Relaxed structures from a DFT study of As on N's site at the threading screw (c-type) dislocation in AlN (P63mc)

They can include metastable forms and reference structures, such as a clean host or a free molecule. Learned potentials proposed many of the starting structures, and made any amorphous part.

The defect in the dipole's cell (Al336AsN335), relaxed in r2SCAN:
672
Lattice="17.0646 -18.8737 2.4891 20.2065 18.8737 -2.4891 0 0 9.9566" pbc="T T T"
N 26.647 11.703 -1.437
N 17.387 11.664 -1.291
N 20.465 11.694 -1.19
N 23.555 11.709 -1.241
N 15.858 14.325 -1.248
N 18.924 14.394 -1.057
Al 14.238 9.867 -0.977
N 22.016 14.407 -1.036
Al 26.669 9.902 -0.904
Al 15.802 7.21 -0.805
Al 25.101 7.229 -0.793
Al 15.812 12.531 -0.765
N 20.468 17.105 -0.775
Al 17.356 9.874 -0.738
Al 23.556 9.906 -0.706
Al 25.122 12.59 -0.684
Al 17.346 4.499 -0.556
Al 23.543 4.543 -0.569
Al 18.897 7.188 -0.645
Al 21.995 7.209 -0.641
Al 20.452 9.891 -0.647
Al 18.908 12.576 -0.589
Al 22.011 12.59 -0.566
Al 20.445 4.503 -0.485
Al 17.358 15.253 -0.448
Al 20.464 15.275 -0.364
N 31.327 1.973 -0.066
N 4.913 4.501 -0.099
Al 1.803 0.883 0.1
Al 4.899 0.882 0.097
N 7.979 4.607 0.109
Al 14.124 -0.919 0.193
Al 35.965 0.879 0.153
N 9.338 2.07 0.183
N 32.875 4.561 0.162
Al 7.942 0.925 0.256
Al 32.826 0.891 0.272
N 9.597 7.191 0.427
Al 15.775 -3.577 0.487
Al 6.452 3.59 0.491
Al 25.124 -3.546 0.564
N 11.16 4.492 0.603
N 29.747 4.57 0.582
N 11.158 9.867 0.592
As 28.147 -1.45 0.653
Al 11.067 1.501 0.681
N 29.809 -4.543 0.809
Al 12.673 -3.522 0.816
Al 7.975 6.338 0.826
N 12.71 7.187 0.786
N 28.184 7.22 0.819
Al 26.614 -6.349 0.943
Al 29.975 1.189 0.939
N 28.321 1.901 0.864
Al 31.364 3.667 0.857
Al 9.446 3.765 0.895
N 14.27 9.866 0.924
N 7.985 -4.472 1.046
N 12.879 1.955 1.042
N 26.608 4.528 1.015
N 26.63 9.894 0.995
N 14.283 4.543 1.107
N 15.82 7.193 1.095
N 25.071 7.209 1.102
N 15.846 12.546 1.135
Al 11.137 -6.273 1.163
Al 28.173 -3.784 1.189
N 9.574 -1.726 1.216
Al 11.117 6.29 1.189
Al 29.782 6.323 1.223
N 17.373 9.875 1.162
N 23.537 9.907 1.193
N 25.094 12.605 1.218
Al 9.577 -8.969 1.286
N 4.908 -4.465 1.344
N 17.349 4.464 1.343
N 23.559 4.458 1.334
N 18.904 7.172 1.255
N 21.993 7.182 1.26
N 20.453 9.89 1.253
N 18.922 12.592 1.311
N 22.004 12.605 1.334
Al 29.759 -6.338 1.356
N 31.503 -1.924 1.374
Al 28.211 3.654 1.425
N 20.449 4.464 1.416
Al 12.678 8.977 1.356
Al 28.221 9.001 1.427
Al 8.021 -6.287 1.535
Al 9.572 -3.607 1.502
N 6.436 -1.768 1.528
N 25.207 1.694 1.518
Al 14.254 11.648 1.538
N 17.397 15.287 1.452
N 20.472 15.301 1.535
N 15.775 1.742 1.578
N 22.024 1.752 1.644
Al 12.705 3.673 1.569
Al 14.238 6.331 1.593
Al 26.655 6.322 1.57
Al 26.656 11.663 1.647
N 3.359 -1.766 1.676
N 34.453 -1.775 1.675
N 18.893 1.761 1.657
Al 15.798 8.984 1.652
Al 25.103 8.998 1.687
Al 31.362 -3.688 1.788
Al 17.339 6.285 1.82
Al 23.56 6.29 1.819
Al 18.904 8.975 1.813
Al 22.006 8.988 1.824
Al 17.368 11.656 1.793
Al 23.561 11.69 1.837
Al 15.846 14.315 1.847
Al 6.475 -3.603 1.912
Al 15.774 3.599 1.917
Al 25.154 3.583 1.895
Al 20.449 6.285 1.9
Al 20.461 11.679 1.888
N 23.626 -0.97 2.007
N 17.314 -0.933 1.983
N 20.452 -0.929 1.97
Al 30.158 -0.874 2.026
N 1.803 0.924 2
N 4.904 0.931 2.002
N 35.961 0.927 2.049
Al 18.923 14.366 2.021
Al 22.018 14.378 2.043
Al 3.365 -3.596 2.082
N 14.102 -0.977 2.113
N 7.95 0.943 2.122
Al 18.888 3.594 2.064
Al 22.008 3.59 2.054
Al 7.888 -0.883 2.226
Al 10.673 -0.709 2.208
Al 26.726 0.676 2.194
Al 14.141 0.942 2.188
N 32.814 0.935 2.18
N 18.87 -14.378 2.333
N 18.881 -3.612 2.254
N 22 -3.623 2.276
Al 4.9 -0.909 2.342
Al 17.323 0.907 2.329
Al 23.587 0.886 2.31
Al 20.473 17.065 2.306
N 15.755 -14.371 2.412
N 20.433 -6.298 2.445
N 15.76 -3.616 2.382
N 26.917 -1.188 2.434
Al 1.81 -0.908 2.389
Al 32.916 -0.938 2.368
Al 35.986 -0.912 2.406
Al 20.449 0.906 2.35
N 10.982 1.008 2.447
N 6.47 3.617 2.397
N 17.319 -11.686 2.507
N 20.425 -11.684 2.49
N 18.875 -8.99 2.519
N 17.324 -6.296 2.486
N 25.123 -3.662 2.473
N 23.519 -11.66 2.62
N 15.773 -8.993 2.62
N 21.979 -8.987 2.567
N 23.546 -6.319 2.561
N 14.215 -11.656 2.668
N 14.215 -6.331 2.679
N 12.644 -3.675 2.721
Al 15.747 -1.767 2.721
Al 18.881 -1.783 2.655
Al 22.011 -1.791 2.664
Al 3.355 1.78 2.683
N 8.019 6.317 2.726
N 25.095 -9.021 2.764
N 26.654 -6.378 2.833
Al 25.182 -1.841 2.834
Al 6.436 1.783 2.783
Al 34.396 1.772 2.799
N 31.27 3.63 2.751
N 9.55 3.694 2.754
Al 17.319 -15.297 2.875
Al 20.419 -15.3 2.862
N 12.651 -8.975 2.863
Al 20.433 -4.48 2.914
N 9.598 8.967 2.92
Al 14.222 -15.292 3.023
Al 18.873 -12.601 3.033
N 11.092 -11.647 2.952
Al 17.332 -4.477 2.961
Al 23.53 -4.501 3.015
Al 4.903 4.477 2.977
Al 15.776 -12.593 3.121
Al 21.965 -12.596 3.09
Al 17.333 -9.898 3.138
Al 20.422 -9.894 3.114
Al 18.881 -7.186 3.071
Al 21.971 -7.188 3.112
N 11.089 -6.291 3.064
N 28.241 -3.783 3.074
Al 9.492 1.85 3.054
N 11.157 6.269 3.089
N 29.725 6.294 3.122
Al 23.506 -9.888 3.244
N 9.537 -8.972 3.186
Al 15.794 -7.2 3.185
Al 14.247 -4.533 3.167
Al 7.973 4.515 3.241
Al 32.872 4.502 3.224
Al 12.686 -12.551 3.348
Al 14.235 -9.878 3.307
Al 25.064 -7.231 3.312
N 29.807 -6.341 3.258
Al 12.73 -1.955 3.312
Al 31.191 1.835 3.32
N 27.999 3.726 3.315
N 12.712 8.959 3.257
N 28.191 9.003 3.326
N 7.96 -6.318 3.435
Al 26.602 -4.6 3.359
N 9.429 -3.715 3.371
N 14.279 11.651 3.437
Al 26.631 -9.896 3.509
Al 12.684 -7.191 3.461
N 12.668 3.518 3.465
N 14.249 6.264 3.487
N 26.59 6.357 3.47
Al 9.562 7.176 3.498
N 15.815 8.965 3.55
N 26.638 11.683 3.547
Al 11.127 -9.874 3.592
N 25.076 9.016 3.585
Al 28.197 -7.218 3.652
Al 11.106 -4.505 3.655
N 31.438 -3.671 3.673
Al 28.299 -2.007 3.662
N 29.897 -1.294 3.707
Al 11.073 4.488 3.7
Al 29.705 4.465 3.653
N 17.348 6.263 3.718
N 23.523 6.293 3.718
N 18.908 8.974 3.711
N 21.996 8.993 3.723
Al 11.123 9.86 3.671
N 17.375 11.675 3.69
N 23.551 11.711 3.737
N 15.837 14.38 3.742
Al 9.571 -7.196 3.816
N 6.434 -3.569 3.822
N 10.968 -1.368 3.8
N 29.48 1.388 3.763
N 15.783 3.557 3.807
N 25.033 3.586 3.788
N 20.439 6.275 3.798
N 20.463 11.693 3.788
Al 29.825 -4.568 3.895
Al 12.663 7.177 3.876
Al 28.209 7.208 3.889
N 18.926 14.391 3.923
N 22.018 14.408 3.944
N 3.349 -3.568 3.982
N 18.877 3.57 3.961
N 21.963 3.573 3.951
Al 14.234 9.862 4.005
N 7.909 -0.865 4.072
N 26.45 0.812 4.091
N 14.121 0.861 4.102
Al 27.888 2.027 4.141
Al 26.575 4.609 4.139
Al 26.661 9.888 4.078
Al 7.973 -4.587 4.162
Al 9.292 -2.052 4.204
N 4.889 -0.874 4.241
N 17.301 0.873 4.22
N 20.404 0.876 4.246
N 23.461 0.859 4.197
Al 14.195 4.479 4.16
Al 15.777 7.18 4.173
Al 25.078 7.238 4.186
Al 17.344 9.874 4.24
Al 15.799 12.558 4.21
N 20.483 17.103 4.207
N 1.81 -0.876 4.288
N 32.915 -0.879 4.27
N 35.995 -0.878 4.303
Al 12.448 1.756 4.256
Al 18.883 7.186 4.331
Al 21.986 7.205 4.335
Al 20.447 9.889 4.331
Al 23.549 9.909 4.273
Al 25.12 12.59 4.295
Al 4.909 -4.497 4.423
Al 17.31 4.489 4.418
Al 23.512 4.524 4.402
Al 18.906 12.574 4.392
Al 22.01 12.591 4.414
Al 31.339 -1.868 4.535
Al 20.422 4.501 4.491
Al 17.364 15.251 4.539
N 15.802 -1.825 4.617
N 18.88 -1.817 4.552
N 21.966 -1.83 4.559
N 3.385 1.809 4.583
Al 15.702 1.799 4.597
Al 24.991 1.835 4.582
Al 20.466 15.274 4.617
N 25.047 -1.864 4.744
Al 6.439 -1.805 4.667
Al 34.443 -1.825 4.75
N 6.522 1.807 4.684
Al 18.85 1.807 4.726
Al 21.948 1.814 4.724
N 34.454 1.826 4.697
N 17.311 -15.262 4.775
N 20.424 -15.265 4.762
N 20.433 -4.507 4.815
Al 3.358 -1.806 4.763
N 14.192 -15.258 4.919
N 18.873 -12.582 4.933
N 17.33 -4.509 4.861
N 23.531 -4.536 4.916
N 9.707 1.851 4.912
N 4.938 4.492 4.879
N 15.758 -12.576 5.02
N 21.979 -12.581 4.991
N 17.326 -9.899 5.038
N 20.428 -9.893 5.015
N 18.88 -7.2 4.971
N 21.981 -7.206 5.013
Al 20.421 -0.886 5.04
N 23.528 -9.899 5.142
N 15.788 -7.228 5.083
N 14.268 -4.612 5.063
N 12.914 -2.073 5.146
Al 17.341 -0.884 5.055
Al 23.484 -0.883 5.057
Al 1.826 0.885 5.078
Al 4.939 0.88 5.087
Al 36.004 0.884 5.118
N 8.058 4.507 5.132
N 32.897 4.6 5.115
Al 17.316 -17.091 5.189
N 12.644 -12.554 5.24
N 14.208 -9.879 5.206
N 25.078 -7.257 5.211
N 26.588 -4.664 5.228
Al 14.306 -0.924 5.221
Al 8.133 0.92 5.186
N 31.513 2.006 5.181
Al 18.883 -3.581 5.334
Al 26.538 -0.903 5.258
Al 32.951 0.896 5.281
Al 18.871 -14.398 5.412
N 12.651 -7.201 5.363
Al 15.792 -3.595 5.449
Al 21.976 -3.59 5.357
N 9.609 7.181 5.395
Al 15.766 -14.396 5.492
N 11.09 -9.883 5.491
Al 20.427 -6.286 5.523
Al 25.064 -3.65 5.534
N 27.983 -2.042 5.549
Al 6.477 3.574 5.486
Al 17.328 -11.7 5.585
Al 20.42 -11.696 5.568
Al 18.878 -8.992 5.597
Al 21.967 -8.992 5.648
N 28.227 -7.226 5.557
Al 17.338 -6.289 5.561
Al 23.518 -6.31 5.639
N 11.092 -4.496 5.555
Al 29.75 1.443 5.602
N 11.179 4.493 5.593
N 29.711 4.531 5.553
N 11.154 9.866 5.568
Al 14.227 -11.682 5.744
Al 23.504 -11.689 5.71
Al 15.793 -9.005 5.701
N 9.54 -7.19 5.716
Al 11.187 -1.497 5.651
Al 25.063 -9.029 5.846
Al 14.269 -6.347 5.773
N 29.829 -4.555 5.777
Al 9.58 3.521 5.817
Al 31.408 3.743 5.844
Al 8.015 6.283 5.798
N 12.704 7.18 5.772
N 28.177 7.231 5.79
Al 12.677 -8.993 5.941
Al 26.593 -6.392 5.94
Al 28.119 -3.861 5.944
Al 12.802 -3.769 5.851
N 14.258 9.875 5.902
Al 11.115 -11.686 6.034
N 9.378 -1.955 6.015
N 27.944 2.017 6
N 14.265 4.479 6.042
N 26.553 4.606 6.035
N 26.639 9.919 5.977
Al 11.132 -6.297 6.128
N 7.971 -4.543 6.066
N 15.806 7.182 6.067
N 25.053 7.248 6.084
N 17.362 9.878 6.136
N 15.83 12.555 6.102
N 12.683 1.729 6.202
Al 11.114 6.273 6.18
Al 29.777 6.33 6.175
N 18.892 7.183 6.23
N 21.972 7.21 6.234
N 20.445 9.903 6.23
N 23.533 9.925 6.172
N 25.103 12.619 6.194
Al 9.574 -8.986 6.262
N 4.907 -4.462 6.323
N 17.336 4.475 6.32
N 23.487 4.528 6.297
Al 12.674 8.974 6.337
N 18.911 12.599 6.29
N 22.002 12.613 6.313
Al 29.757 -6.335 6.353
N 20.424 4.485 6.391
Al 28.226 9.015 6.404
N 17.362 15.293 6.435
Al 8.014 -6.333 6.538
Al 9.548 -3.676 6.531
N 31.41 -1.725 6.459
N 15.81 1.773 6.5
N 24.961 1.85 6.457
Al 12.68 3.609 6.496
Al 28.163 3.767 6.452
Al 14.229 6.291 6.547
Al 14.233 11.665 6.507
N 20.461 15.304 6.514
N 6.484 -1.741 6.562
N 18.878 1.774 6.627
N 21.955 1.788 6.626
Al 26.637 6.384 6.565
Al 15.787 8.981 6.624
Al 26.678 11.701 6.625
Al 31.315 -3.618 6.737
N 3.376 -1.763 6.664
N 34.482 -1.787 6.652
Al 25.102 9.031 6.67
Al 17.332 6.293 6.796
Al 23.534 6.335 6.798
Al 18.897 8.983 6.789
Al 21.998 9.008 6.802
Al 17.355 11.661 6.767
Al 23.564 11.706 6.816
Al 15.805 14.314 6.813
Al 6.48 -3.599 6.893
N 20.415 -0.92 6.944
Al 15.774 3.606 6.893
Al 25.054 3.685 6.851
Al 20.438 6.301 6.876
Al 20.456 11.689 6.867
N 17.336 -0.93 6.961
N 23.464 -0.905 6.953
N 1.828 0.925 6.978
N 4.948 0.933 6.981
N 35.999 0.926 7.022
Al 26.585 1.164 6.975
Al 18.878 3.604 7.038
Al 21.976 3.621 7.033
Al 18.904 14.375 7.001
Al 22.017 14.387 7.021
N 17.338 -17.059 7.087
Al 3.369 -3.594 7.066
N 14.299 -0.941 7.087
N 8.156 0.979 7.105
N 18.882 -3.613 7.236
Al 8.115 -0.944 7.171
Al 11.569 0.717 7.184
Al 14.356 0.886 7.197
N 32.939 0.918 7.178
N 18.883 -14.377 7.312
N 21.987 -3.612 7.263
Al 4.936 -0.907 7.325
N 26.486 -0.825 7.262
Al 17.343 0.911 7.303
Al 20.423 0.916 7.325
Al 23.506 0.943 7.291
Al 20.456 17.069 7.283
N 15.768 -14.364 7.393
N 20.434 -6.303 7.424
N 25.078 -3.661 7.426
N 15.776 -3.62 7.356
N 11.272 -1 7.416
Al 1.825 -0.908 7.372
Al 32.986 -0.933 7.351
Al 36.005 -0.911 7.388
Al 30.293 -0.623 7.404
N 6.493 3.615 7.381
N 17.325 -11.684 7.486
N 20.436 -11.689 7.47
N 18.88 -8.994 7.498
N 21.985 -8.998 7.548
N 17.329 -6.302 7.463
N 23.538 -6.322 7.543
Al 28.093 -1.956 7.512
N 29.856 1.105 7.502
N 23.543 -11.69 7.606
N 14.222 -11.644 7.642
N 15.777 -8.99 7.6
Al 18.877 -1.782 7.641
N 25.096 -9.025 7.744
N 14.228 -6.321 7.673
N 12.698 -3.694 7.71
Al 15.809 -1.785 7.745
Al 21.942 -1.776 7.654
Al 24.91 -1.847 7.679
Al 3.381 1.781 7.657
Al 6.508 1.766 7.718
N 9.608 3.676 7.722
N 31.344 3.753 7.715
N 8.034 6.33 7.689
Al 20.435 -15.299 7.84
N 12.65 -8.972 7.84
N 26.632 -6.367 7.834
N 28.146 -3.764 7.839
Al 34.468 1.786 7.795
Al 17.331 -15.293 7.853
N 11.091 -11.649 7.934
Al 17.338 -4.486 7.937
Al 20.429 -4.485 7.894
Al 14.229 -15.281 7.987
Al 18.88 -12.6 8.012
Al 18.883 -7.19 8.05
N 11.092 -6.269 8.029
Al 23.512 -4.509 8.005
Al 12.759 -1.85 8.018
Al 31.436 1.922 8.002
Al 4.917 4.473 7.959
Al 15.781 -12.587 8.096
Al 21.976 -12.605 8.073
Al 17.336 -9.897 8.118
Al 20.426 -9.899 8.094
Al 21.969 -7.197 8.093
N 11.161 6.291 8.081
N 29.753 6.358 8.072
Al 23.516 -9.907 8.223
N 9.539 -8.956 8.163
Al 15.801 -7.199 8.171
N 29.771 -6.305 8.247
Al 14.273 -4.52 8.196
Al 8.002 4.53 8.171
Al 32.929 4.552 8.223
N 12.713 8.973 8.235
Al 12.701 -12.53 8.324
Al 14.239 -9.869 8.285
Al 25.054 -7.234 8.299
Al 26.589 -4.565 8.327
Al 9.52 1.954 8.306
N 28.209 3.734 8.321
N 28.196 9.017 8.303
Al 12.685 -7.183 8.434
N 7.999 -6.259 8.432
N 9.58 -3.516 8.428
N 12.823 3.716 8.366
N 14.29 6.32 8.448
N 14.283 11.652 8.406
Al 26.631 -9.907 8.486
N 26.631 6.349 8.456
Al 9.564 7.185 8.481
N 15.826 8.982 8.524
Al 11.127 -9.867 8.569
Al 28.183 -7.217 8.631
N 31.369 -3.678 8.61
Al 29.826 4.585 8.644
N 25.088 9.017 8.566
Al 11.122 9.868 8.649
Al 11.177 -4.49 8.654
N 29.519 -1.5 8.731
N 25.058 3.664 8.742
Al 11.146 4.502 8.659
N 17.362 6.272 8.699
N 23.53 6.312 8.697
N 18.916 8.973 8.689
N 21.999 8.998 8.703
Al 9.587 -7.177 8.807
Al 29.701 -4.499 8.847
N 6.462 -3.554 8.783
N 26.637 1.234 8.815
N 11.284 1.367 8.785
N 15.819 3.571 8.804
N 20.451 6.278 8.777
Al 12.68 7.193 8.842
Al 28.308 1.975 8.914
N 18.905 3.572 8.938
N 21.993 3.587 8.933
Al 28.23 7.228 8.876
N 3.359 -3.566 8.963
N 14.347 0.864 9.046
Al 8.053 -4.477 9.121
N 8.124 -0.863 9.084
Al 26.661 4.573 9.092
Al 9.798 -1.756 9.231
N 4.937 -0.874 9.218
N 32.803 -0.899 9.213
Al 26.475 -0.55 9.193
N 17.369 0.875 9.203
N 20.457 0.882 9.226
N 23.579 0.914 9.191
Al 12.962 2.048 9.187
Al 14.28 4.585 9.16
N 1.81 -0.88 9.269
N 35.956 -0.881 9.284
Al 4.934 -4.483 9.399
Al 31.253 -1.983 9.489
N 18.875 -1.807 9.542
Al 6.541 -1.797 9.582
N 15.736 -1.807 9.645
N 21.996 -1.797 9.556
N 25.087 -1.759 9.569
N 3.354 1.808 9.556
N 6.443 1.822 9.613
Al 15.818 1.806 9.639
Al 25.117 1.943 9.566
N 20.439 -15.264 9.739
Al 3.381 -1.802 9.733
Al 34.38 -1.817 9.736
Al 18.903 1.809 9.714
Al 22.01 1.821 9.7
N 34.394 1.81 9.694
N 17.327 -15.261 9.754
N 17.316 -4.496 9.84
N 20.444 -4.495 9.794
N 14.216 -15.249 9.893
N 18.879 -12.577 9.912
N 23.582 -4.488 9.904
N 12.556 -1.853 9.873
N 15.768 -12.565 9.997
N 21.987 -12.581 9.972
N 17.325 -9.884 10.018
N 20.433 -9.886 9.994
N 18.879 -7.189 9.951
N 21.993 -7.188 9.993
Al 17.317 -0.88 10.046
Al 20.432 -0.878 10.03
N 23.534 -9.889 10.119
N 15.77 -7.191 10.068
N 14.196 -4.509 10.085
Al 23.546 -0.859 10.059
Al 17.341 -17.09 10.168
N 12.673 -12.518 10.222
N 14.214 -9.859 10.184
N 25.09 -7.231 10.193
N 26.673 -4.573 10.233
N 12.643 -7.18 10.331
Al 18.883 -3.577 10.312
Al 21.995 -3.575 10.336
Al 18.883 -14.395 10.39
N 26.663 -9.899 10.387
Al 15.785 -14.386 10.467
Al 20.427 -11.692 10.547
N 11.1 -9.853 10.465
N 28.228 -7.224 10.53
Al 17.334 -6.276 10.544
Al 20.431 -6.276 10.502
N 11.074 -4.49 10.547
Al 17.334 -11.69 10.564
Al 18.881 -8.984 10.576
Al 21.973 -8.981 10.625
Al 23.535 -6.282 10.62
Al 14.248 -11.657 10.727
Al 23.514 -11.683 10.679
Al 15.791 -8.979 10.68
N 9.546 -7.173 10.703
Al 14.234 -6.287 10.744
Al 25.069 -9.012 10.823
Al 12.685 -8.968 10.918
Al 11.139 -11.646 11.008
N 17.307 -17.066 12.068
